Simulation summary

According to r²SCAN+U+rVV10, Fe2TeO6 in P42/mnm has a net magnetization of 0.0 μB/atom.